First-principles data

crystal; symmetry; system; theory; result
Ti2CH2; P-3m1; spin-orbit: if heavy; r2SCAN meta-GGA; electrical resistivity of a square nanowire 8 nm wide at 300 K (r2SCAN, with any SOC correction) 30.7 μΩ·cm
barium bismuth oxide Ba7Bi8O24; Pm-3m, no. 221; -; r2SCAN meta-GGA; magnetic moment 0.00 μ_B/atom
LaNb7O19; P321; (10-10) surface; r2SCAN meta-GGA; specific surface energy 1.00 J/m^2
cesium rubidium oxide Cs4Rb2O; I4/mmm, no. 139; -; r2SCAN meta-GGA; "site magnetic moment (max.) 0.02 Bohr magnetons; magnetisation μ_0M 0.01 T; modulus of the electron spin polarization P(E_F) 32 %"
nickel beryllium silicide Ni2Be3Si; P-3m1, no. 164; (0001) face, ISPIN = 1; DFT (PBEsol); specific surface energy 2.12 J/m^2
CaCo2GeO6; R-3; -; r2SCAN+rVV10; volume per atom 11.3 Å^3/atom
Ir2ZnSn2; Pmmn; -; DFT (PBEsol); volume per atom 18.0 Å^3/atom
As1 Ge2 Si1; R-3, no. 148; -; r2SCAN+D4; E_form 0.00 eV/atom
B6 O12 Te1 (10-11); R-3, no. 148; -; r2SCAN meta-GGA; specific surface energy 0.82 J/m^2
Cl2 Mo1 O2; Cmc2_1, no. 36; -; HSE06 hybrid DFT; theoretical bandgap energy 3.47 eV
iron palladium oxide FePdO2; R-3m, no. 166; -; r2SCAN+U; "G-modulus 65 GPa; elastic modulus 172 GPa"
barium palladium sulfide Ba3Pd2S; Pmmn, no. 59; -; r2SCAN meta-GGA; E_form -1.17 eV/atom
Li3Zr4Ni4In3Sn; R3m; temperature: 300; derived from AMSET without the carriers' screening of phonons (r2SCAN's bands fitted to HSE06's, with spin-orbit coupling), and from the phonons' Boltzmann equation (r2SCAN); maximum n-type thermoelectric figure of merit at 300 K using the computed κ_L 0.17
As1 S3 Sc1; Cmc2_1, no. 36; -; rev-vdW-DF2; theoretical bandgap energy 1.00 eV
tantalum vanadium germanide Ta2V3Ge; P6_3/mmc, no. 194; -; r2SCAN meta-GGA; ρ(300 K) 109.4 μΩ·cm
SiB2S3; R-3; -; r2SCAN meta-GGA; magnetic moment 0.00 μ_B/atom